First-principles data

r²SCAN run on amorphous In-Ga-Zn oxide (In:Ga:Zn = 3:1:1), In atom (with a share of the trapped electrons; neighbours O at 2.15, 2.17 and 2.26 Å; nearest metal Zn at 2.52 Å; 2.68 Å from the defect) at interstitial H (charge -1; as a hydroxyl; nearest metals In at 2.4 Å, In at 2.7 Å, In at 2.7 Å, In at 3.0 Å and Ga at 3.2 Å) (remark: a learned potential made the glass; the structure isn't a minimum in HSE06; it may ionize in a larger cell; metals trap two of the electrons, and in HSE06 such forms are almost never as stable as charge +1) finished: defect-induced increase in the s-electron population of the atom's sphere = 0.21
r²SCAN run on amorphous In-Ga-Zn oxide (In:Ga:Zn = 1:2:1), Ga atom (with a share of the trapped electrons; neighbours O at 1.91, 1.92 and 1.95 Å; nearest metal In at 2.67 Å; 1.71 Å from the defect) at an O vacancy with one H 3.5 Å away (charge -1; as H on metal; the missing O was bonded to 1 In and 2 Ga; the metals nearest to the vacant site are In at 1.5 Å, Ga at 1.7 Å, In at 2.6 Å, Ga at 2.9 Å and Ga at 3.2 Å) (remark: a learned potential made the glass; metals trap two of the electrons, and in HSE06 such forms are almost never as stable as charge +1) finished: defect-induced increase in the s-electron population of the atom's sphere = 0.08